DFT results

r2SCAN predicts that a neutral Ga-on-Sc antisite (site 2 of 2) in Sc2InGaO6 in Cm (30-atom cell) has an average outward relaxation of the first-neighbor shell around the defect of -0.035 Å and a largest displacement of a host atom of 0.325 Å.

Experiment gives MoS2 (P63/mmc) an electron affinity of 4 eV. r2SCAN gives a two-dimensional crystal of 3R-molybdenum(IV) sulfide (3-layer slab) (remark: doubtful) an E_vac − E_CBM of 4.4 eV.

PBE predicts that Ru2N in R-3m, no. 166 has an a-axis length of 2.761 Å, a lattice parameter c of 15.23 Å, a density of 10.71 g/cc, a ⟨d_NN⟩ of 2.134 Å and a shortest interatomic distance d_min of 2.134 Å.

PET-OMat-S (machine-learned potential) predicts that Ni2CuAl in Pmm2, no. 25 has a lowest optical phonon frequency at Γ (imaginary shown as negative) of 136.4 cm-1.

PBEsol gives the (110) surface of Fe2PtPd in Pmmm, no. 47 (4.3 Å thick layer) a workfunction of 5.0 eV.

SevenNet-l3i5 (machine-learned potential) predicts that CdZn3SO3 in Pm has a formation energy per atom of -1.1 eV atom⁻¹.

MACE-MPA-0 (machine-learned potential) gives Pb2SeTe in R-3m, no. 166 an average volume per atom of 33 Å3/atom.

PBE gives the (11-20) surface of h-tungstic oxide in P6/mmm, no. 191 (5.0 Å thick layer) a surface energy per unit area of 1.8 J m-2.